DFT results

Ag4TaNb3O12 (Im-3m) by MS1 (remark: doubtful: it includes the strain energy of another functional's geometry) → energy of mixing ΔE_mix (reference states: AgTaO3 and AgNbO3, both in space group Pm-3m) 0.095 meV/atom